According to DFT-HSE06, the Cu_i defect in luzonite-type Ga3AlAs4 (alloy with ordered site occupancies) (remark: a lower state may be missing; a charge may not be stable; a further charge may be stable; this method missed its lab check) has a highest stable charge of 1 e. According to DD-RSH-CAM, interstitial Ag in FeSi-type RuSi (space group P213) (remark: a lower state may be missing; the guest may have taken a host atom's site; this method missed its lab check) has a highest stable charge of 1 e. At the DD-RSH-CAM level, a substitutional K impurity at the Ti site in tetragonal BaTiO3 (space group P4mm) (remark: the perfect host is probably unstable at 0 K) shows a highest stable charge of 1 e and a lowest stable charge of -3 e. At the DFT-HSE06 level, Be on Bi's site in BiSbTe3 (space group P2/m) (an ordered alloy) (remark: this method missed its lab check) shows a highest stable charge of 0.00 e and a lowest stable charge of -1 e. According to DFT-HSE06, the Cd_B defect in Al7BN8 (space group Cm, no. 8) (alloy with ordered site occupancies) (remark: a charge may not be stable; not checked against measurements) has a highest stable charge of 1 e. According to r2SCAN with HSE06 band edges, the Cd_Zr defect in zircon-type ZrSiO4 (remark: a further charge may be stable) has a highest stable charge of 0.00 e and a lowest stable charge of -2 e. According to r2SCAN with HSE06 band edges, substitutional vanadium on the tantalum site in Ta3N5 (space group Cmcm, no. 63) (8f position, CN = 6 (N), average neighbour distance 2.09 Å) (remark: this method missed its lab check) has a highest stable charge of 4 e and a lowest stable charge of -2 e. According to DFT-HSE06, the Ba_Si defect in zircon-type HfSiO4 has a highest stable charge of 3 e and a lowest stable charge of -2 e. According to DFT-HSE06, the Mo_i defect in MgZn3Se4 (space group P-43m, no. 215) (alloy with ordered site occupancies) (remark: a lower state may be missing; this method missed its lab check) has a highest stable charge of 3 e and a lowest stable charge of 0.00 e. At the r2SCAN with HSE06 band edges level, the Ir_Pb defect in tetragonal PbTiO3 (space group P4mm, no. 99) shows a highest stable charge of 3 e and a lowest stable charge of -1 e. According to DFT-HSE06, the Ca_Ce defect in ceria (CeO2) (space group Fm-3m, no. 225) (remark: a further charge may be stable) has a highest stable charge of 2 e and a lowest stable charge of -2 e. At the DD-RSH-CAM level, the Br_N defect in cubic BN shows a highest stable charge of 2 e.